formula  space group  case  method  remark  result
MoO2Br2 adsorbed on Si-terminated Mo3Si(110) precovered with 7.4 Br per nm²  -  1.35 nm² cell  rev-vdW-DF2  -  net Bader charge of the adsorbate -0.01 e; change in work function due to adsorption 0.14 eV; largest harmonic frequency of the adsorbed species 990 cm⁻¹
clean W(110)  -  ordered monolayer of the thiol C6HF5S (R-SH → RS* + ½ H2, R = pentafluorophenyl), packing density 2.83 molecules/nm², 1 per supercell  r2SCAN+rVV10 on rev-vdW-DF2 geometries  this kind of calculation missed its lab check; such changes were mostly too negative; a packing with broken molecules is lower, so the layer may not last  work-function modification Δϕ due to the coating -0.25 eV
gaseous ZnMe(OEt)  -  name: ethoxo(methyl)zinc  G0W0@ωB97X-D3(BJ)//ωB97X-D3(BJ)  not checked against measurements  binding energy of the occupied level numbered 14 from the HOMO, degenerate sets counted once 20.1 eV; binding energy of the occupied level numbered 15 from the HOMO, degenerate sets counted once 22.1 eV; binding energy of the occupied level numbered 16 from the HOMO, degenerate sets counted once 23.8 eV; binding energy of the occupied level numbered 17 from the HOMO, degenerate sets counted once 29.6 eV
Mg_5 cluster adsorbed on Ru(0001)  -  lowest-energy structure found, unreacted with the surface  r2SCAN+rVV10  this method missed its lab check; the program warned about an electronic state  island binding energy per atom with respect to well-separated adatoms (> 0 if bound) -0.12 eV; E_detach (one atom to an isolated adatom) -0.14 eV; formation energy per metal atom (reference: bulk metal) -0.77 eV; mean adsorption energy per atom relative to free atoms (positive = exothermic) 2.58 eV; energy required to break up into separate 3- and 2-atom clusters on the surface -0.20 eV
amorphous Si2N2O with 1.7 NH2, 3.4 OH and 3.4 NH per nm²  -  etch step (*N)(*O)2SiF + HF(g) + HF(g) → (*N)(*O)SiF2 + *OH + HF(g) (HF breaking the Si-O back bond, with a second HF as the proton's relay), at the Si that starts bonded to F at 1.59, O at 1.62, O at 1.62 and N at 1.70 Å, whose 1.62 Å bond breaks, 1.18 nm² cell  r2SCAN+rVV10  its edge-sharing tetrahedra may be unusually reactive; one patch of a glass that a learned potential made; one site of one small amorphous model; the surface is metastable, as it has a lower form  zero-point energy correction to the reaction energy from separated reactants to separated products 0.10 eV
amorphous mixed oxide of indium, gallium and zinc in the atomic proportions 2:1:2  -  O atom (bonded to 1 In, 1 Ga and 2 Zn at 1.98 to 2.19 Å), sample 5, generated by quenching, no defect introduced  LAK on r2SCAN geometries  such values missed their lab check; a learned potential made the glass  ¹⁷O C_Q 2.31 MHz
second transition state in the aqueous cleavage of the Si-O bond of SiF3-OSiH3 (a cluster model of SiO2) by acetic acid  -  3 further explicit waters, etchant at 1 mol/L, associative path; at this point: Si-O forms  ωB97M-V/SMD//B3LYP-D4  -  Si-O WBO (bond to leaving group) 0.69; charge of the central Si in Knizia's intrinsic atomic orbital scheme 2.01 e; IAO-derived partial atomic charge on the O being displaced -1.03 e; Wiberg bond order (WBO) of the forming silicon–oxygen bond 0.06
HfSiO₄ (hafnium(IV) silicate)  I4₁/amd, No. 141  oxygen monovacancy complexed with a substitutional nitrogen impurity at the oxygen site, charge +3, C1 symmetry, local vibrational mode: the highest of 2, an asymmetric O-N-Si stretch, in a phonon gap  DFT-r2SCAN  its lab check passed, but had no case like this  ω_harm 772 cm⁻¹; harmonic wavenumber after ¹⁴N → ¹⁵N isotopic substitution at the defect N atom 766 cm⁻¹; harmonic frequency ω with an O atom 1.57 Å away from the defect's N labeled as ¹⁸O instead of ¹⁶O 744 cm⁻¹
hydroxylated monoclinic HfO2(-111), with 2.3 terminal OH, 2.3 bridging OH and 2.3 H2O per nm²  -  recoil ejection of Hf from the surface, Hf bonded to 6 O atoms of the slab and 2.31 Å lower than the highest atom, initial velocity along the outward normal, 1.31 nm² supercell, T = 0 K  DFT-r2SCAN  not checked against measurements  energy required to fully detach neutral Hf without re-optimisation of any atomic positions 24.72 eV
the aqueous cleavage of the Si-Si bond of Si(SiH3)3-SiH3 (a cluster model of silicon) by F⁻ with NH4⁺  -  3 further explicit waters, etchant at 1 mol/L, its parts already together, direct path with no adduct  r2SCAN-D4/SMD//B3LYP-D4  this method missed its lab check  reactant-complex free energy at 25 °C, referenced to the free reactants 31.8 kJ mol⁻¹; relative free energy of the post-cleavage intermediate carrying a new group on its center (25 °C, sum of isolated reactants set to zero) 128.0 kJ mol⁻¹; ΔG of TS2 vs. separated reactants (H transfer, 25 °C) 134.8 kJ mol⁻¹; relative Gibbs energy of the post-reaction complex (25 °C, separated reactants as zero) 22.4 kJ mol⁻¹
beta-gallium sesquioxide  C2/m, No. 12  gallium monovacancy complexed with a substitutional titanium impurity at the gallium site, most stable geometry for each charge state  DD-r2SCAN  the supercell may bias an open shell's anisotropy; not checked against measurements  slope of the defect formation energy versus biaxial strain in the (001) plane (tensile positive) for charge state 0 158 meV/%; ∂E_form/∂ε for [100] uniaxial loading with free lateral relaxation, tensile strain positive, charge 0 7 meV/%
Co at the coincidence interface of Mo(110) with N-terminated wurtzite AlN(000-1)  -  one solute atom per 0.84 nm², matched at 6:5 surface cells, rotated by 19.5°, AlN strained by 1.4% and -0.6%  RPBE  not checked against measurements; an idealized interface, with no sites tried inside the AlN  minimum segregation energy over all sites, relative to a substitutional site in bulk Mo (negative if bound) -0.52 eV
bare TiN(100)  -  ordered monolayer of the alcohol C18H38O (R-OH → RO* + ½ H2, R = octadecyl), 3.74 molecules per nm², 1 per cell  rev-vdW-DF2  not checked against measurements  energy of reaction per attached molecule starting from the unfunctionalised substrate and the gas (negative if downhill) -2.74 eV; reaction energy per unit area relative to the uncoated surface and gas-phase molecules (negative = favorable) -10.3 eV/nm²; work function of the surface without the monolayer 3.20 eV
non-crystalline In-Zn oxide of metal composition In:Zn = 1:1  -  O atom (bonded to 4 In; 2.53 Å from the defect) at interstitial H (charge -1; as H on metal; nearest metals In at 1.9 Å, In at 2.0 Å, In at 2.6 Å, In at 3.2 Å and In at 3.5 Å)  DFT-r2SCAN  not checked against measurements; a learned potential made the glass; usually not the lowest form at this charge; without the cell's charged background, about 0.2 eV higher per unit of positive charge; with the core hole its sign may differ  O 1s binding energy shift without final-state effects, relative to the O average in the defect-free film 0.14 eV; O 1s BE shift (initial state only, same atom, defective minus pristine) -0.17 eV
I-terminated Si(100)-(2×1) (one I per dimer atom)  -  etch step (*Si)2(*SiI)SiI + Cl2(g) → (*Si)2SiICl + *SiICl (Cl2 breaking the Si-Si dimer bond), computational cell spanning 1.18 nm² in the surface plane  RPBE//r2SCAN+rVV10  r2SCAN+rVV10 missed its lab check on barriers; a lower path may exist; includes the strain of a crowded layer; the saddle may be that of another motion  activation energy from the adsorbed state 2.28 eV; relative TS energy (separated reactants = 0) 2.34 eV; reverse barrier height (from an intermediate state) 1.15 eV; overall energy barrier (largest rise from any state to a later one) 2.34 eV
O vacancy with added N near the interface of nitrided SiO2 on the polar faces of 4H-SiC  -  depth 0.9 Å in the nitrided amorphous SiO₂ from interface 1 with the Si-face (0001) 4H-SiC  TASK  one site in one model; one charge is only metastable; its rebonding leaves an atom further out short of a bond; the same calculation in HSE06 missed its lab check  defect level (+1/0) above E_V of 4H-SiC -0.65 eV
an intermediate of the gas-phase ligand exchange MoOF4 + Al(C2H5)3 → MoO(C2H5)F3 + Al(C2H5)2F  -  singlet, with both the old and the new bonds  PBE0-D3(BJ)//ωB97X-D3(BJ) (ωB97X-V for some structures)  not checked against measurements  H(298 K) − ΣH(free reactants, 298 K) -65.2 kJ mol⁻¹
post-reaction complex of the ligand exchange MoHCl₄ + AlH₃ → MoH₂Cl₃ + AlH₂Cl in the gas phase  -  multiplicity: doublet  PW6B95-D3(BJ)//ωB97X-D3(BJ) (ωB97X-V for some structures)  not checked against measurements  H(298 K) − ΣH(free reactants, 298 K) -247.6 kJ mol⁻¹
gaseous IrClBr2  -  name: dibromochloroiridium  binary-encounter-Bethe (BEB) theory on G0W0 levels//ωB97X-D3(BJ)  not checked against measurements  electron collisional ionisation rate coefficient in a Maxwellian plasma with kT_e = 2 eV 6e-16 m³/s; electron collisional ionisation rate coefficient in a Maxwellian plasma with kT_e = 3 eV 4.8e-15 m³/s; electron collisional ionisation rate coefficient in a Maxwellian plasma with kT_e = 5 eV 3e-14 m³/s; electron collisional ionisation rate coefficient in a Maxwellian plasma with kT_e = 10 eV 1.4e-13 m³/s
Al₂O₃ on the As-terminated (001) face of GaAs  -  As atom (bonded to 1 Al at 2.41 Å, 2 Ga at 2.51 to 2.52 Å and 1 As at 2.51 Å; 2.5 Å from the defect's centre; 1.1 Å into the GaAs from the interface) at an As dangling bond (backed by two Ga) (charge +1; 0.8 Å into the GaAs from the interface) in a stack  HSE06 ΔSCF  atoms' shifts narrowly missed their lab check; one small model of the interface  As 3d chemical shift relative to the same atom in the absence of the defect 1.47 eV
SiO₂(101) surface (α-cristobalite) bearing 4.9 OH/nm² as single silanols  -  reaction O-WCl4* + ZnEt2 → O-WEtCl3* + ZnEtCl (ligand swap with a co-reactant; following O-H* + WCl5 → O-WCl4* + HCl; the grafted W is bonded to one O and one OH of the surface), cell cross-section 1.63 nm² parallel to the surface  r2SCAN+rVV10  not checked against measurements  adsorption energy before reaction (negative if bound) -0.80 eV; reaction energy with both reactants and products at infinite separation -0.64 eV; ΔE_rxn from the separated reactants to the separated products, at the most favourable site found -0.72 eV; reaction energy excluding product desorption (separated reactants to adsorbed products) -1.54 eV; desorption energy of the gaseous product 0.90 eV
an O vacancy near the interface of HfSiO4 on Si(001)  -  0.4 Å into the amorphous HfSiO4 from interface 1, the upper (001) face of Si against HfSiO4  DFT-HSE06  one site in one model; shallow levels aren't counted  charge state stable for all Fermi levels in the Si band gap 0.00 e
CCHCHCHCO_ads on iridium (100)  -  -  rev-vdW-DF2  this method missed its lab check  E_form (ref. CH₄(g), H₂O(g), H₂(g)) 4.67 eV
monoclinic zirconium(IV) oxide  P2₁/c, No. 14  substitutional strontium impurity at the zirconium site complexed with a substitutional germanium impurity at the zirconium site, charge -1, spin 1/2, about C1 symmetry, nucleus: Sr with 7 O at 2.29 to 2.57 Å, part of the defect, 4.45 Å from the atom with the most spin  DFT-HSE06  this charge is never the stable one; the sign means little, as η is near 1  ⁸⁷Sr QCC (eQV_zz/h) -84.6 MHz; asymmetry parameter η 0.93
V_Si near the Si₂N₂O/Si(001) interface  -  0.9 Å into the Si from interface 1, at a site bonded to 2 N + 2 Si, Fermi level at the VBM of Si, against Si  DFT-HSE06  one site in one model; not converged with the cell's size; not checked against measurements  formation energy (q = -3) 8.19 eV
MoSi2  I4/mmm  Sc migration by the vacancy mechanism, on Mo's site, paired with a vacancy of Mo  PBEsol on r2SCAN geometries  not checked against measurements; may not be converged with the cell's size  E_b(solute–vacancy), with E_b > 0 for attraction 0.16 eV
the gas-phase abstraction Ta(CH3)3Cl2 + CF3 → Ta(CH2)(CH3)2Cl2 + CHF3  -  -  CCSD(T)//ωB97X-D3(BJ)  the same calculation in ωB97M-V missed its lab check on transition metals' reaction enthalpies  enthalpy change of the reaction at 298 K -39.3 kJ mol⁻¹
non-crystalline Ga-Zn oxide of metal composition Ga:Zn = 1:1  -  Ga atom (neighbours O at 1.82, 1.84, 1.90 and 1.95 Å; nearest metal Ga at 3.06 Å; 2.1 Å from the defect) at an O vacancy (charge +2; the missing O was bonded to 2 Ga and 1 Zn; nearest metals Zn at 2.1 Å, Ga at 2.1 Å, Ga at 2.5 Å, Ga at 3.1 Å and Ga at 3.7 Å)  LAK on r2SCAN geometries  such values missed their lab check; a learned potential made the glass; includes a lasting rearrangement of the glass  nuclear quadrupole coupling constant C_Q of ⁷¹Ga 25.3 MHz; electric field gradient asymmetry parameter 0.58
InAlP2 (P-4m2) with Si on 3.12% of the In sites (3.4×10²⁰ cm⁻³)  -  ordered alloy, periodic array of neutral dopants, at the undoped r2SCAN lattice, no spin-orbit coupling  LAK on r2SCAN geometries  the same calculation in HSE06 missed its lab check; the sampled k-points may miss some valleys  optical effective mass for the same electron doping modelled by a uniform neutralising background instead of dopants 0.453 m_0; unscreened plasma energy ħω_p of the undoped host at the same electron density in jellium 1.02 eV
non-crystalline In-Ga oxide of metal composition In:Ga = 3:1  -  In atom (bonded to 5 O at 2.05 to 2.24 Å), sample 7, generated by quenching, no defect introduced  LAK on r2SCAN geometries  such values missed their lab check, which had only other elements; a learned potential made the glass  nuclear quadrupole interaction constant C_Q(¹¹⁵In) -264 MHz
elementary step *Al(CH₃CH(CH₂)CH₃)2Cl → *Al(CH₃CH(CH₂)CH₃)2 + *Cl over the Al-terminated NiAl (100) facet  -  -  rev-vdW-DF2  this method missed its lab check  activation energy from the adsorbed reactant 0.23 eV; apparent activation energy relative to the gas-phase reactant -2.03 eV
Pd₂Si (dipalladium silicide)  P6̄2m, No. 189  substitutional silver impurity at the silicon site, energetically preferred site among the inequivalent ones  DFT-r2SCAN  not checked against measurements  defect formation energy of dissolved Ag, chemical potentials fixed by bulk Ag and bulk Si 1.84 eV